Computed values

With DFT-HSE06, we obtain for Mo5Nb in Cmmm, no. 65 a softest optical mode frequency at q = 0 (negative if unstable) of 151.6 cm-1. Calculations on CdI2-type GeI2 in P-3m1, no. 164 (+1.5% biaxial strain in the (0001) plane) with r2SCAN+rVV10 yield a softest optical mode frequency at q = 0 (negative if unstable) of 49.49 cm-1. Calculations on YBiV2O8 in I-4m2 with r2SCAN+D3(BJ)-ATM yield a softest optical mode frequency at q = 0 (negative if unstable) of 75.81 cm-1, an orientationally averaged electronic relative permittivity ε_r,∞ of 4.672, an isotropically averaged refractive index n(λ → ∞) of 2.162 and a refractive index difference n_e − n_o of 0.251. With DFT-r2SCAN, we obtain for ZnNa2O2 in R-3m, no. 166 (on the lattice of Na2NiO2) a softest optical mode frequency at q = 0 (negative if unstable) of 83.26 cm-1. With DFT-HSE06, we obtain for Ag3PS4 in P-43m, no. 215 (+0.5% biaxial strain in the (111) plane) a softest optical mode frequency at q = 0 (negative if unstable) of 14.79 cm-1. With DFT-r2SCAN, we obtain for In3AgAs2S2 in P-4m2, no. 115 a softest optical mode frequency at q = 0 (negative if unstable) of 32.85 cm-1. With PET-OMat-S (machine-learned potential), we obtain for Ta3TiN2 in P3m1 a softest optical mode frequency at q = 0 (negative if unstable) of 52.69 cm-1. With rVV10, we obtain for As4Se3 in Pnma, no. 62 a softest optical mode frequency at q = 0 (negative if unstable) of 16.52 cm-1.